Calculated properties

With r2SCAN+rVV10, we obtain for the reaction O-H* + Ni(dmap)2 → O-Ni(dmap)* + Hdmap (Ni(dmap)2 = bis(1-dimethylamino-2-propoxo)nickel) at a full inhibitor layer of (dimethylamino)trimethylsilane (bound by SiMe3(NMe2) + H* → SiC3H9* + C2H7N; 0.7 per nm²) on methylated a-SiO2 (SiOCH model) with 2.8 Si-CH3 and 1.4 OH per nm² (1.45 nm² periodic slab model) (remark: an unconfirmed saddle; one patch of a glass that a learned potential made; the slab may have a lower form) a reacting H-O distance at the transition state (shorter of two) of 1.12 Å, a reacting H-O distance at the transition state (longer of two) of 1.31 Å, a reacting Ni-O distance at the transition state (shorter of two) of 1.99 Å, a reacting Ni-O distance at the transition state (longer of two) of 2.42 Å and a reacting Ni-N distance at the transition state of 2.12 Å.

With r2SCAN+rVV10, we obtain for the reaction Ru(EtCp)2 → C14H17Ru* + H* (by C-H scission, with the H going to the surface's O; Ru(EtCp)2 = bis(ethylcyclopentadienyl)ruthenium) at a full inhibitor layer of aniline (bound by aniline → C6H6N* + ½ H2; 4.0 per nm²), less one molecule per cell, on Ru(0001)-(2×2)-O (0.25 ML, hcp sites) (1.76 nm² periodic slab model) (remark: an unconfirmed saddle) a reacting H-O distance at the transition state of 1.86 Å, a reacting C-H distance at the transition state of 2.11 Å and a reacting C-Ru distance at the transition state of 2.14 Å.